Simulation summary

| Crystal | Symmetry | Case | Functional | Remark | net reaction energy per atom removed [eV] |
|---|---|---|---|---|---|
| bulk AlF3 | R-3c | etch reaction AlF3(s) + 2 PMe3(g) → AlF3(PMe3)2(g) | RPBE//r2SCAN+rVV10 | only r2SCAN+rVV10 has a lab check's verdict | 0.21 |
| fluorinated α-Al2O3(0001), with 10.2 F per nm² | - | reaction Al* + 3 F* + 3 Sn(acac)2(g) → Al vacancy + Al(acac)3(g) + 3 SnF(acac)(g) at a top Al atom (originally bonded to 3 F and 3 O), in a rebuilt form of the surface, 1.37 nm² cell | r2SCAN+rVV10 | this method missed its lab check on which materials etch; the starting site has a lower form; the surface has many rebuilt forms, and lower ones may exist | 2.83 |
| (100) surface of β-ZrF$_{4}$ | - | reaction Zr* + 4 F* + 2 Hacac(g) → Zr vacancy + ZrF2(acac)2(g) + 2 HF(g) at a top Zr atom (originally bonded to 6 F), surface area of 1.54 nm² per cell | rev-vdW-DF2//r2SCAN+rVV10 | r2SCAN+rVV10 missed its lab check on which materials etch | 2.33 |